First-principles data

Be2CdN2 [#164] / rSCAN / electron effective mass: 0.23 m₀
CdSnS2 [#187] / vdW-DF2 (remark: doubtful: the gap is so narrow that the bands may be inverted) / electron effective mass: 0.23 m₀
NiPt3Ti4Ge4 [#160], (0001)-plane biaxial strain: -1.5% / PBEsol (remark: doubtful) / electron effective mass: 2.12 m₀
AlAgK2Cl6 [#225], (001)-plane biaxial strain: +1.6% / LDA / electron effective mass: 0.30 m₀
AlGaCu2O4 [#164], (0001)-plane biaxial strain: -3% / PBEsol / electron effective mass: 0.54 m₀
Hf2ZrS6, two-dimensional (2D) nanosheet / r²SCAN+rVV10 (remark: doubtful) / electron effective mass: 0.46 m₀
SnPtS4 [P3m1] / GLLB-SC / electron effective mass: 0.56 m₀
SnSSe [Cm], +1% biaxial strain in the (001) plane / LDA / electron effective mass: 0.36 m₀
Pb6S3SeTe2 [C2/m] / r2SCAN (remark: doubtful) / electron effective mass: 0.17 m₀
wurtzite CdSe [P63mc], at 2 GPa / r2SCAN / electron effective mass: 0.10 m₀; vs expt.: CdSe (P63mc) at ambient pressure: electron mass = 0.13 m_e (at Γ)
Zn2MgS3 [#156] / PBEsol / electron effective mass: 0.19 m₀
Sn2MgO5 [#63], [010] axis strained uniaxially by +1% / PBEsol / electron effective mass: 0.27 m₀
Sc4O4TeSe [#65] / PBE (remark: doubtful) / electron effective mass: 2.04 m₀
GaIn3Se2S2 [#160], +3% biaxial strain in (0001), no Poisson relaxation / PBE+D3(BJ) / electron effective mass: 0.22 m₀
Ge2SnSiO8 [#71] / PBEsol+D3 / electron effective mass: 0.25 m₀
Nb2Cs2I3Br3 [#38] / LDA / electron effective mass: 1.52 m₀